We ran r2SCAN+rVV10 on the band of the O-H stretch of hydrogen-bonded OH bonded to Si (the 2nd highest in wavenumber of 3 such; one mode per cell) at the reacting site after the step O-H* + Hf(NMe2)4 → O-Hf(NMe2)3* + HNMe2 on 4H-SiC(0001), with one OH on each top Si atom (1.0 nm² cell) (remark: an idealized termination; the product may have lower forms) and found that its harmonic frequency is 3477 cm⁻¹ and its harmonic wavenumber ν̃ of the deuterated analogue (D instead of H) is 2535 cm⁻¹.

When the complex formed by a substitutional Zr impurity at the Hf site and a substitutional Sc impurity at the Hf site (ZrHf–ScHf) in monoclinic HfO₂ (charge 0, spin 1/2, about C1 symmetry, nucleus: O with 2 Hf at 2.02 to 2.11 Å and 1 Sc at 2.06 Å, 2.77 Å from the atom with the most spin) is calculated with PBEsol on HSE06 geometries, the isotropic part of the ¹⁷O hyperfine tensor is -5.35 MHz, the electron–nuclear dipolar coupling constant T for ¹⁷O (A∥ = A_iso + 2T) is -10.3 MHz, the ¹⁷O quadrupole coupling constant is 0.97 MHz and the local spin population from Voronoi analysis is 0.066 electrons.

We ran r2SCAN ΔSCF on HSE06 geometries on an O atom (bonded to 3 Hf at 1.92 to 2.13 Å; 3.9 Å from the defect's centre; 3.2 Å into the amorphous HfO2 from the other interface) at an O vacancy (charge +2; 5.5 Å into the amorphous HfO2 from the interface) in a stack of bilayer of a-HfO₂ on top of a-SiO₂ (remark: atoms' shifts narrowly missed their lab check; one small model of the interface) and found that its ΔE_B(O 1s) relative to the same atom in the defect-free system is 0.67 eV.

We ran ωB97X-D3(BJ) on the gas-phase silylation IrCl3 + SiH2Cl2 → Ir(SiHCl2)Cl2 + HCl and found that its transition-state entropy at 298 K and 1 bar relative to the separated reactants, triplet path, step 2 of 2 is -162.0 J/(mol K) and its zero-point energy contribution to the TS enthalpy, step 2 of 2, triplet path, relative to isolated reactants is -5.2 kJ/mol.

We ran optB88-vdW//rev-vdW-DF2 on the reaction SiH3CH3* → CH3* + SiH3* on Ni/Si-terminated NiSi(111) precovered with 1.9 Me-amd per nm² (1.54 nm² cell, Me-amd: N,N'-dimethylacetamidinate) (remark: the same calculation in rev-vdW-DF2 missed its lab check on clean surfaces' barriers; the layer rearranges into a higher form than its reference, and a lower one may exist; the barrier may be too high, as the path starts above the reactants' lowest state; the search may have missed a lower arrangement of the layer; only an estimate, as no saddle converged) and found that its transition-state energy relative to the separately adsorbed products is 2.55 eV.

We ran HISS on Al vacancy decorated with 2 H atoms near the amorphous Al₂O₃/amorphous InGaZnO₄ interface (1.8 Å from interface 1 on the amorphous Al₂O₃ side) (remark: one site in one model; not checked against measurements) and found that its binding energy of 2 H relative to free atoms (positive = bound), in charge state 0 before and after is 10.53 eV, its binding energy of 2 H relative to free atoms (positive = bound), in charge state -1 before and after is 10.53 eV, its total detachment energy of 2 H to free atoms, Fermi level at the valence band edge of amorphous InGaZnO₄ is 11.66 eV and its E_b relative to 2 free H atoms (positive if bound), E_F at midgap of a-InGaZnO₄ is 10.53 eV.

When EtOH adsorbed on bare α-Al2O3(1-102) (not dissociated, surface concentration 0.82E14 cm-2) is calculated with r2SCAN+rVV10, the Bader charge on the adsorbate (net, positive for electron loss) is -0.06 e and the adsorption-induced change in vacuum level, ΔE_vac is -0.60 eV.

We ran rev-vdW-DF2 on the transition state for O diffusion into Cu(111) (O coverage 5.9 nm⁻² (3 per cell), least strongly bound atom between its lowest-energy surface and subsurface (depth ≤ 2.15 Å) sites, others stay on the surface) (remark: the saddle leads to a state with another adatom moved) and found that its vertical offset of O above the highest atoms of the clean substrate is -0.47 angstrom, its r(O···O) to the closest other O in the layer is 2.74 angstrom and its atoms-in-molecules (AIM) charge of oxygen is -1.01 e.

We ran r2SCAN+rVV10 on the reaction PH3(g) + Cl* → PH2* + HCl(g) (exchange with a surface group; the molecule's H atom bonds to the surface group's Cl atom, and the rest of the molecule stays on the surface) at a surface In atom at the trench's edge on otherwise clean (001) surface of InAs in the β2(2×4) structure (H on an adjacent As, 2.96 nm² surface cell) (remark: the saddle may be that of another motion) and found that its R(H-Cl) in the transition-state geometry, new bond is 1.32 angstrom, its d(P–H) at the TS (bond cleaved) is 2.98 angstrom, its d(In–Cl) at the TS (bond cleaved) is 2.94 angstrom and its lower bound on the imaginary vibrational wavenumber of the transition state is 105 cm⁻¹.

We ran HSE06 on low-density amorphous InGaZnO₄ (5.24 g/cm³) with one O atom replaced by F (O site originally coordinated by Ga (1.82 Å), Zn (1.90 Å) and In (2.11 Å)) (remark: a learned potential made the glass; not checked against measurements; one site in one model) and found that its Fermi level, counted upwards from the conduction band minimum, at which the ion takes two electrons and parts into a neutral O vacancy and a distant ion (charge +1) is 0.22 eV.

When the V_Al–F complex in AlTi₂N (space group #194) is calculated with PBEsol on rescaled r2SCAN geometries (remark: not checked against measurements), the base-10 logarithm of the number of vacancies per host atom needed to bind half of the fluorine atoms at 100 °C is -26.7, the base-10 logarithm of the number of vacancies per host atom needed to bind half of the fluorine atoms at 400 °C is -15.0 and the base-10 logarithm of the number of vacancies per host atom needed to bind half of the fluorine atoms at 800 °C is -9.6.

When a Zn atom (neighbours O at 1.90, 1.95, 1.96 and 2.05 Å; nearest metal Ga at 2.79 Å; 2.31 Å from the defect) at an O vacancy (charge +2; the missing O was bonded to 1 In, 2 Ga and 1 Zn; nearest metals In at 2.1 Å, Zn at 2.3 Å, Ga at 2.4 Å, Ga at 2.4 Å and In at 2.8 Å) in amorphous InGaZnO_x (In/Ga/Zn molar ratio 1/3/2) is calculated with r2SCAN ΔSCF (remark: not checked against measurements; a learned potential made the glass; without the cell's charged background, about 0.2 eV higher per unit of positive charge), the ΔE_B(Zn 2p) with respect to the pristine-film Zn average is 0.02 eV.

When F on O's site in alpha-quartz GeO2 (space group P3121) (net spin 0 μB at charge +1 and 1 μB at charge 0) is calculated with r2SCAN (remark: one charge is never the lowest (negative U); such energies were too low in their lab check), the optical ionization energy (vertical) for electron detrapping from charge 0 is 2.80 eV and the classical (Franck-Condon) emission energy for radiative hole capture at charge 0 is 1.42 eV.

We ran transition-state theory on HSE06-D3(BJ)//r2SCAN+rVV10 with a CCSD(T) cluster correction on the etch step (*O)3SiCl + H2O(g) → (*O)2SiCl(OH) + *OH (H2O breaking the Si-O back bond) on α-cristobalite SiO₂(101) with a surface Cl concentration of 4.9 × 10¹⁴ atoms/cm² (A_cell = 1.63 nm²) (remark: r2SCAN+rVV10 missed its lab check on barriers) and found that its log10 of the rate of passage through the TS in s⁻¹ per free site from the gas-phase reactant at 1 Torr and 25 °C is -20.2, its log10 of the rate of passage through the TS in s⁻¹ per free site from the gas-phase reactant at 1 Torr and 250 °C is -10.6, its log10 of the rate of passage through the TS in s⁻¹ per free site from the gas-phase reactant at 1 Torr and 600 °C is -5.4 and its base-10 logarithm of the first-order rate constant in s⁻¹ for reaction of the adsorbed reactant at 25 °C is -13.3.

We ran PBEsol + non-self-consistent spin-orbit coupling on rescaled r2SCAN geometries on a freestanding nanowire (growth direction [0001], diameter 0.63 nm) of Al₃Pd₂ (space group #164) (10 atoms per unit cell, composition Al₆Pd₄) and found that its smeared DOS at E_F (Fermi level inside the gap) is 0.0144 states/(eV atom).

When the reaction Zr(MeCp)(CH3)* → Zr(CH3)* + (MeCp)* on Si-terminated ZrSi2(021) (axes c < a < b) is calculated with rev-vdW-DF2 (remark: this method puts whole depositions too far uphill), the reaction energy E_rxn, non-interacting separate adsorbates is 1.19 eV.

When an O atom (bonded to 2 In and 1 Ga; 3.79 Å from the defect) at an O vacancy holding one H (charge +1; as H on metal; the missing O was bonded to 3 Ga; nearest metals Ga at 1.6 Å, Ga at 2.8 Å, Ga at 2.9 Å, In at 3.1 Å and Ga at 3.5 Å) in a-InGaO (In:Ga = 1:2) is calculated with HSE06 on r2SCAN geometries (remark: such values missed their lab check; a learned potential made the glass), the ¹⁷O quadrupole coupling C_Q (eQV_zz/h) is 5.89 MHz.

When the reaction Mg* + 2 Cl* + Htfac(g) → Mg vacancy + MgCl(tfac)(g) + HCl(g) (tfac = trifluoroacetylacetonate) at a top Mg atom (originally bonded to 5 Cl) on (101̄4) MgCl₂ surface (1.56 nm² slab cell) is calculated with ωB97M-V//r2SCAN+rVV10 (remark: r2SCAN+rVV10 missed its lab check on which materials etch), the overall ΔE per removed atom is 2.70 eV.

We ran r2SCAN on amorphous SiO₂ (densified) containing one interstitial Ga atom (q = +1, cell-to-cell mean) (remark: not checked against measurements; the glass is a bond-switching model) and found that its diffusion barrier for 10 Å of travel starting at the global-minimum site is 1.63 eV.

When the band of the antisymmetric N-H stretch of weakly hydrogen-bonded NH2 bonded to Si (one mode per cell) at the reacting site before the step N-H* + SiCl4 → N-SiCl3* + HCl on β-Si3N4(0001) with 6.0 NH2 and 6.0 NH per nm² (1.5 nm² cell) is calculated with PBEsol (remark: such values missed their lab check in r2SCAN+rVV10), the harmonic frequency is 3509 cm⁻¹.

We ran HSE06 on the complex formed by a Cr interstitial and a substitutional Zn dopant (Crᵢ–Zn(Si)) in diamond cubic Si (space group #227) (charge +1, spin 3/2, about C3v symmetry, nucleus: Si with 4 Si at 2.35 to 2.37 Å, 6.03 Å from the atom with the most spin, mean of 6 alike) (remark: may be spin-contaminated; the isotropic part lacks core polarization) and found that its smallest-magnitude principal value of the ²⁹Si hyperfine tensor is 1.62 MHz, its median-magnitude eigenvalue of A(²⁹Si) is 1.81 MHz and its ²⁹Si HF tensor principal value A_ii (largest in magnitude) is 4.40 MHz.

We ran G0W0@ωB97X-D3(BJ)//ωB97X-D3(BJ) on gaseous Se(CF3)2 (name: bis(trifluoromethyl)selenium) (remark: not checked against measurements) and found that its BE of occupied level 9 (levels counted from the highest, degeneracies grouped) is 20.2 eV, its BE of occupied level 10 (levels counted from the highest, degeneracies grouped) is 20.9 eV, its BE of occupied level 11 (levels counted from the highest, degeneracies grouped) is 23.0 eV, its BE of occupied level 12 (levels counted from the highest, degeneracies grouped) is 24.1 eV, its BE of occupied level 13 (levels counted from the highest, degeneracies grouped) is 25.8 eV and its BE of occupied level 14 (levels counted from the highest, degeneracies grouped) is 38.9 eV.

We ran PBEsol on the band of the skeletal bend at N bonded to two C and two Ru (mixed with the antisymmetric Ru-N stretch of N bonded to two C and two Ru; the 2nd highest in wavenumber of 3 such; one mode per cell) at the reacting site after the step Ti(NMe2)4 → Ti(NMe2)3* + NMe2* on Ru(0001), with a quarter layer of O in hcp hollows (2×2) (1.0 nm² cell) (remark: not checked against measurements; the product may have lower forms) and found that its IR intensity per cell from the dynamic dipole normal to the surface is 0.0 km/mol.

When the aqueous reaction HF + GeF2(OH)(OSiH3) → SiH3(OH) + GeF3(OH) (undissociated molecules at 1 mol/L in pure water, no explicit solvent) is calculated with ωB97M-V/C-PCM//B3LYP-D4 (remark: checked against only a few measurements), the Gibbs free energy of reaction at 25 °C is -4.9 kJ/mol.